First-principles data

Within r2SCAN+D3(BJ), MgAu2O4 in I4_1/a is found to have a calculated lowest direct bandgap of 1.861 eV.
Within PET-OMat-S (machine-learned potential), ordered In0.8Ga0.2N in Imm2 is found to have a Debye temperature (elastic) of 415.9 K.
Within PBEsol+DMFT, CrTiAs2 in P-3m1 is found to have a largest persistent d-electron local moment in the paramagnet of 3.023 μB and a maximum equal-time d-shell moment of 3.327 μB.
PtCo2Cu3 in P-6m2 was studied in PBEsol, where its cell volume per atom equals 12.0 Å³ per atom.